Calculated properties

## W-doped β-Ga2O3 (C2/m, 2.5% of Ga sites substituted, 9.5×10²⁰ cm⁻³), periodic array of neutral dopants, site beside 6 O, at the undoped r2SCAN lattice, no spin-orbit coupling
LAK on r2SCAN geometries results
remark: not checked against measurements; dopant states pin the Fermi level, so the carrier count is an estimate
mean energy of the majority-spin W d level in the conduction band (above the valence band edge): 3.40 eV
bottom of the majority-spin W d level in the conduction band (above the valence band edge): 3.36 eV
top of the majority-spin W d level in the conduction band (above the valence band edge): 3.45 eV
filling of the majority-spin W d level in the conduction band: 96 %
share on W of the majority-spin W d level in the conduction band: 78 %